| Formula | Space group | Functional | Sommerfeld coefficient γ in r2SCAN, with any correction for spin-orbit coupling [mJ/(mol K²)] |
|---|---|---|---|
| Co7NiSi16 | Fm-3m | r2SCAN with the coupling to phonons | 21.04 |